transition-state theory on HSE06-D3(BJ)//r²SCAN+rVV10 gives the reaction O-H* + Hf(NMe2)4 → O-Hf(NMe2)3* + HNMe2 (Hf(NMe2)4 = tetrakis(dimethylamido)hafnium) at a full inhibitor layer of HCOOH (bound by HCOOH + OH* → CHO2* + H2O; 4.1 per nm²), less one molecule per cell, on amorphous SiO2 with 4.1 OH per nm² (1.45 nm² cell, gas at 10 Pa) (remark: not checked against measurements; from a constrained structure, not a true saddle; one patch of a glass that a learned potential made; the slab has a lower form; with estimated vibrations) an activation energy for reaction out of the adsorbed state from the Arrhenius equation at 250 °C of 0.15 eV, a log10 k_fwd (k_fwd in s⁻¹, adsorbed reactant) at 250 °C of 11.7, a log10 kr (reverse reaction, kr in s⁻¹) at 250 °C of 2.8 and a log10 of the reactive sticking probability at 250 °C of -2.2.